First-principles data

orthorhombic TiHf2TaSi4 (space group Pmmm) by DFT-PBEsol => mean atomic volume 15.9 A^3/atom
orthorhombic TaVS5 (space group Pmm2) by DFT-PBE (remark: without LO-TO splitting) => maximum zone-center phonon frequency (no LO-TO splitting) 608 1/cm
trigonal MnFe2CuGe2 (space group P3m1) by MACE-MPA-0 (machine-learned potential) => Hill shear modulus 39.87 GPa, E_Hill 107.3 GPa, elastic stiffness c11 210.8 GPa, elastic stiffness c12 114.5 GPa, elastic stiffness c13 58.71 GPa, elastic stiffness c33 173.6 GPa
tetragonal BaTiO3, -0.75% biaxial strain in the (001) plane by DFT-PBE => lattice parameter a 3.966 Å, lattice parameter c 4.291 Å, density ρ 5.736 g/cc, average nearest-neighbor distance ⟨dNN⟩ 2.085 Å, shortest Ti–neighbor distance in the first coordination shell 1.810 Å, longest center-to-vertex distance in the Ti coordination polyhedron 1.996 Å [experiment: unstrained BaTiO3 (tetragonal perovskite, P4mm): a = 3.99, c = 4.03 Å; unstrained BaTiO3 (tetragonal, P4mm): density = 6.016 g/cm³ (powder, X-ray density, XRD Rietveld)]
H2CdO2, 2D form, -1% biaxial strain in its plane by HSE06@PBE => ionization potential 5.64 eV
MoSn2 (space group P6222) by AM05 => mean atomic volume 19.0 A^3/atom
Mn3Al4O6F6 (space group I-43m) by PBE+U => net magnetization 0.79 μB per atom
Fe2PtNi2 (space group R-3m) by DFT-r2SCAN (remark: doubtful: it includes the strain energy of another functional's geometry) => formation energy per atom -0.02 eV/atom
GaAlO3 (space group R-3), +2.4% uniaxial strain along [0001], other dimensions held by PET-OMAD-S (machine-learned potential) => energy relative to the unstrained structure 6.055 meV atom⁻¹, uniaxial normal stress (compression negative) 8.638 GPa
trigonal Cd2ZnSTe2 (space group P3m1) by PET-OMat-S (machine-learned potential) => formation energy per atom -0.44 eV/atom
tetragonal NbAs (space group I4_1md), +2.4% biaxial strain in the (001) plane, other dimensions held by DFT-PBEsol => energy relative to the unstrained structure 25.44 meV atom⁻¹, half-trace of the in-plane stress tensor (compression negative) 9.603 GPa
Pb4S2SeTe (space group Pm), +1.5% biaxial strain in the (100) plane by DFT (LDA) => mean atomic volume 27.9 A^3/atom
cubic ordered Sc0.25Ga0.75N (space group Pm-3m) by SevenNet-l3i5 (machine-learned potential) => mean atomic volume 10.4 A^3/atom
hexagonal MoSTe (space group P6_3mc) by r²SCAN+D3(BJ)-ATM+SOC => bulk modulus B0 49 GPa
orthorhombic TaMo (space group Cmmm), +0.75% biaxial strain in the (100) plane by PW91 => density of electronic states g(E) within roughly 0.2 eV on either side of the Fermi level 0.727 states/eV per atom, avg. Fermi velocity vF 6.505 10⁵ m/s
tetragonal CdNaO2 (space group P4/mmm) by DFT (LDA) => density of electronic states g(E) within roughly 0.2 eV on either side of the Fermi level 0.968 states/eV per atom, avg. Fermi velocity vF 2.008 10⁵ m/s